Computed values

Si(001)-(2×1):H, reaction SiH3(g) + H* → SiH4(g) (abstraction by a radical) at a surface Si atom, 2.36 nm² surface cell
functional: transition-state theory on RPBE//r²SCAN+rVV10
remark: r2SCAN+rVV10 missed its lab check on barriers; a barrierless path may exist
log10 of the number of barrier crossings per second per free site from the gas at 1 Torr, 400 °C: 2.0
log10 of the number of barrier crossings per second per free site from the gas at 1 Torr, 600 °C: 2.4
log10 of the number of barrier crossings per second per free site from the gas at 1 Torr, 800 °C: 2.7
log10 of the number of barrier crossings per second per free site from the gas at 1 Torr, 1000 °C: 3.0